First-principles data

r2SCAN+rVV10 predicts that LaGeTe in I4/mmm has a ΔE$_{f}$ of -1.10 eV per atom. RPBE predicts that Rh/Ir(111) (ε = +1.5%, T = 120 °C) has a centre of gravity of the d band of -1.72 eV, an E$_{exch}$ with layer 2 (minimum) of 0.12 eV and an energy of adsorption of CO on the surface of -1.63 eV. HSE06, with the vacuum from r2SCAN+rVV10 gives an α-zirconium nitride chloride(001) slab a HSE06 ionization potential of 7.16 eV and an E$_{vac}$ − E$_{CBM}$ (HSE06, most stable face) of 4.27 eV. r2SCAN meta-GGA predicts that Lu2Ni2I in P63/mmc has a magnetic moment per atom of 0.00 μB per atom. r2SCAN+D4 gives ZnGa$_{2}$Br$_{4}$ in Fddd a crystallographic density D$_{x}$ of 3.67 g/cm3 and an energy relative to competing phases of 116 meV per atom. r2SCAN predicts that WS$_{2}$:Ta (N_Ta = 10^19 cm⁻³, T$_{growth}$ = 900 °C, anion share = 0.4) (remark: an upper limit) has a log10(compensating charge concentration [cm^-3]) of 12. PBE0 gives SrCa$_{4}$O$_{5}$ in C2/m a PBE0 band gap of 5.90 eV. r2SCAN, with faces that PET-OMat relaxed and DFT didn't predicts that MgRhP in Pnma (face: (1 1 2)) has an E$_{f}$ of a 5 nm particle (ML-relaxed slabs, no DFT relaxation) of -0.700 eV per atom. r2SCAN predicts that germanium–silicon containing 25% silicon and 10^19.4 gallium atoms/cm³, annealed at 650 °C following growth at 850 °C in a hydrogen ambient of 10^−1.5 bar (remark: in holes, at the solubility limit) has a log₁₀(doping limit/cm⁻³) of 20.83. r2SCAN+rVV10 predicts that sodium bismuthate in C2/m has a ΔE$_{f}$ of -1.28 eV per atom. r2SCAN meta-GGA gives Pb$_{3}$Ta$_{2}$Nb$_{2}$O$_{13}$ in Pmma an average volume per atom of 14.8 A^3/atom. r2SCAN meta-GGA predicts that Co$_{2}$ZnGa in I4/mmm has a maximum local moment m$_{max}$ of 1.16 μ_B, a saturation magnetization of 0.00 T, a magnitude of the spin polarization at the Fermi level of 0.0 % and an energy of the lowest non-ferromagnetic order relative to the ferromagnetic state of -31.1 meV per magnetic atom. RPBE predicts that a ThPtAu$_{2}$(001) slab in Pmmn has an E$_{ad}$ of C using RPBE of 4.43 eV, a RPBE adsorption energy of CO of -0.38 eV and a difference in adsorption energy (C minus CO) calculated with the RPBE functional of 4.81 eV. r2SCAN+rVV10 predicts that CsSiN$_{2}$H in Cmce has a crystallographic density D$_{x}$ of 4.14 g/cm3 and an atomisation energy per atom of 4.34 eV per atom. HSE06 hybrid DFT gives Rb2SnO3 in Cmcm a calculated direct gap E$_{g}$^dir of 3.93 eV. PET-MAD gives a TbNiAl(11$\bar{2}$1) slab in P$\bar{6}$2m a non-dissociative CH$_{4}$ adsorption energy for structures optimised and evaluated with a machine-learning interatomic potential of -0.39 eV and a CH$_{4}$ dissociation final-state energy E$_{FS}$ (adjacent fragments, ML potential energies and geometries) of -0.79 eV.